Simulation summary

* MgZn2O3 (Imm2), (010) surface, 14.5 Å film: MACE-MPA-0+D3(BJ) (machine-learned potential) surface energy γ 1.28 J/m²
* GaInO₃(112̄0) surface (#161), 10.5 Å film: DFT (PBEsol) surface energy γ 1.28 J/m²
* W2B (I4/mcm), (101) surface, 9.1 Å film: DFT (PBEsol) (remark: doubtful: it includes the strain energy of another functional's geometry) surface energy γ 3.70 J/m²
* Li (Im-3m), (110) surface, 7.3 Å film: PBE+D3(BJ) surface energy γ 0.70 J/m²
* ordered Ga₀.₆Al₀.₄As₀.₂Sb₀.₈(100) surface (#44), 6.4 Å film: DFT (r2SCAN) surface energy γ 0.64 J/m²
* Pt₂Al₃(101̄0) surface (#164), 11.0 Å film: MEAM (force field) surface energy γ 1.55 J/m²
* tetragonal LiInO₂(100) surface, 4.3 Å film: MACE-MPA-0 (machine-learned potential) surface energy γ 0.68 J/m²
* β-Sn₃N₄(0001) surface, 3.5 Å film: PET-MAD-S 1.6 (machine-learned potential) surface energy γ 0.92 J/m²
* InPbTe₂(110) surface (#123), 9.5 Å film: PET-OMat-S (machine-learned potential) surface energy γ 0.17 J/m²
* CSi₄(110) surface (#12), 9.5 Å film: DFT (LDA) (remark: doubtful: it includes the strain energy of another functional's geometry) surface energy γ 1.32 J/m²
* Pd₃In(111) surface (#221), 6.8 Å film: DFT (LDA) surface energy γ 1.50 J/m²
* ordered NbAs₁.₅P₀.₅(010) surface (#8), 5.0 Å film: DFT (r2SCAN) surface energy γ 1.69 J/m²
* ordered Mg₀.₅Zn₀.₅O(100) surface (#65), 7.8 Å film: rigid-ion Morse (force field) surface energy γ 2.89 J/m²
* PbSO3 (P21/m), (010) surface, 8.0 Å film: MACE-MPA-0 (machine-learned potential) surface energy γ 0.26 J/m²
* Hf6Al2CN (C2/m), (110) surface, 12.7 Å film: DFT (PBE) (remark: doubtful: it includes the strain energy of another functional's geometry) surface energy γ 2.29 J/m²
* hexagonal ZnTe(101̄0) surface (#186), 11.1 Å film: DFT (PBEsol) surface energy γ 0.29 J/m²; vs experiment: ZnTe (F-43m): surface energy 0.56 J/m² ((110) face, fracture energy, fracture experiments)